First-principles data

| compound | system | method | remark | γ_surf [J/m^2] |
|---|---|---|---|---|
| L12 MnNi3 | (111) surface plane, 4.0 Å film | PBE | doubtful: it includes the strain energy of another functional's geometry | 2.29 |